DFT results

[GGA-PBEsol] IrGeSe [P21]: calculated minimum vertical band gap = 0.932 eV
[HSE] BaCdOS [P63mc, hexagonal], (11-20) surface plane, 4.2 Å thin film: calculated minimum vertical band gap = 3.413 eV
[r2SCAN+D3(BJ)] In3Al2N2P3 [Imm2, orthorhombic], (1 0 0) surface plane, 3.8 Å thin film: calculated minimum vertical band gap = 1.160 eV
[N12-SX] ordered Ga0.2Al0.8P0.8As0.2 [Imm2, orthorhombic], (1 0 0) surface plane, 3.9 Å thin film: calculated minimum vertical band gap = 2.967 eV
[HISS] LaOH [R-3m, rhombohedral], (11-20) surface plane, 4.0 Å thin film: calculated minimum vertical band gap = 4.834 eV
[rev-vdW-DF2] ordered Sn0.5Ge0.5SSe [P21/m, monoclinic], nanosheet, 2-layer-thick film: calculated minimum vertical band gap = 0.447 eV
[N12] ordered ZnS0.4Se0.2Te0.4 [R3m, rhombohedral]: calculated minimum vertical band gap = 0.480 eV
[r²SCAN] YAl3O6, thin (100)-oriented layer, about 10 Å thick, orientation given in the ordered crystal's axes, with indium in place of the outermost aluminum (remark: doubtful: the cells may differ in a second way, such as a distortion that only some of them made, so their differences needn't come from the stated change): calculated minimum vertical band gap = 2.059 eV
[GGA-PBEsol] B3P2As [P3m1], (11-20) surface, 8.1 Å film: calculated minimum vertical band gap = 0.681 eV
[HISS] arsenopyrite-type RhP2 [P21/c], (100) surface, 15.8 Å film: calculated minimum vertical band gap = 0.583 eV
[HSE] RbNbCl6 [R-3, rhombohedral], (11-20) surface plane, 14.1 Å thin film: calculated minimum vertical band gap = 3.429 eV
[HSE] MgCd2Te3 [Cmc21, orthorhombic], (1 1 0) surface plane, 9.0 Å thin film: calculated minimum vertical band gap = 2.747 eV
[HISS] WTiO4 [P21212, orthorhombic], (1 0 0) surface plane, 4.6 Å thin film: calculated minimum vertical band gap = 2.081 eV
[HISS] InGa4P5 [R3m], (11-20) surface, 3.9 Å film: calculated minimum vertical band gap = 3.043 eV
[HSE12s] ordered WSe0.5Te1.5 [P21/m, monoclinic], nanosheet, 2-layer-thick film: calculated minimum vertical band gap = 1.370 eV
[HSE] ordered In0.5Ga0.5P0.75As0.25 [P3m1, trigonal], (11-20) surface plane, 10.1 Å thin film: calculated minimum vertical band gap = 1.940 eV
[LDA] SnGeTe2 [Pmc21], sheet, 3 layers: calculated minimum vertical band gap = 0.450 eV
[r2SCAN+D3(BJ)-ATM] RbSnCl3 [P21/m, monoclinic], (1 0 0) surface plane, 22.0 Å thin film: calculated minimum vertical band gap = 3.563 eV
[HISS] YAgS2 [C2], (100) surface, 6.6 Å film: calculated minimum vertical band gap = 3.564 eV
[HSE] Cs2LiSb [Cmcm], (010) surface, 13.1 Å film: calculated minimum vertical band gap = 0.434 eV
[HSE] Cs3BP2 [C2/c, monoclinic]: calculated minimum vertical band gap = 2.453 eV
[HSE06@PBE] MgHgBeS3 [P3m1, trigonal], (11-20) surface plane, 5.8 Å thin film: calculated minimum vertical band gap = 3.095 eV
[HSE] Ga6P5Sb [Cm, monoclinic], (0 1 0) surface plane, 11.7 Å thin film: calculated minimum vertical band gap = 1.388 eV
[r²SCAN] BaAlSnH [P3m1, trigonal], (11-20) surface plane, 11.4 Å thin film: calculated minimum vertical band gap = 0.832 eV
[HSE] ordered Ga0.2Al0.8As0.2Sb0.8 [Imm2, orthorhombic]: calculated minimum vertical band gap = 1.301 eV
[HSE12s] Cs2PdTeO6 [P-3m1, trigonal], (11-20) surface plane, 9.6 Å thin film: calculated minimum vertical band gap = 3.638 eV
[r2SCAN+D3(BJ)] ordered SnMoS2.5Se1.5 [Cm, monoclinic], nanosheet, 2-layer-thick film: calculated minimum vertical band gap = 0.261 eV
[HSE] ordered ZnSe0.5Te0.5 [I-42d, tetragonal], (1 1 0) surface plane, 14.5 Å thin film: calculated minimum vertical band gap = 2.518 eV [observed: bulk ZnSe0.5Te0.5 (alloy, F-43m): band gap = 2.12 eV]
[HISS+SOC] ScTaO4 [Pmn21, orthorhombic], (1 0 0) surface plane, 7.8 Å thin film: calculated minimum vertical band gap = 6.807 eV
[HSE] BiAsTe3 [P21/m, monoclinic]: calculated minimum vertical band gap = 1.075 eV, reciprocal of the direction-averaged inverse hole effective mass = 0.468 m_0
[HSE06+D3] ZrS2I2 [P-1, triclinic], nanosheet, 3-layer-thick film: calculated minimum vertical band gap = 2.212 eV
[MS-PBEl] Cs2In2As2O [C2/m, monoclinic], (0 1 0) surface plane, 10.8 Å thin film: calculated minimum vertical band gap = 1.188 eV